## UPtGa₅ intermetallic (No. 123)
HSE06 results
remark: not the ground state
DOS within ~0.4 eV of EF: 0.311 states/eV per atom